The (Ta_Hf–Lu_Hf) defect complex in monoclinic hafnium dioxide [P21/c] (lowest-energy configuration for each charge state) was studied in HSEsol (remark: not checked against measurements), where its defect relaxation volume in charge state +1 at E_F = E_VBM equals 0.2 Å3 and its relaxation volume in charge state +1 with the Fermi level at the conduction band minimum equals 2.1 Å3.
The (Sc_Si–Ga_Si) defect complex in 4H-silicon carbide (lowest-energy configuration for each charge state) was studied in r²SCAN (remark: the pair may not be bound; not checked against measurements), where its defect relaxation volume in charge state -2 at E_F = E_VBM equals 14.5 Å3, its relaxation volume in charge state -2 with the Fermi level at the conduction band minimum equals 13.7 Å3, its slope of defect formation energy vs. (001) biaxial tensile strain, charge state -2, Fermi level at VBM equals -365 meV/%, its dE_f/dε for uniaxial stress ∥ [100] (ε > 0 in tension, q = -2, E_F = E_VBM, min. over orientations) equals -149 meV/% and its max ∂E_form/∂ε for [100] uniaxial stress, tension positive, maximum taken over orientations, charge state q = -2, ε_F = VBM equals -145 meV/%.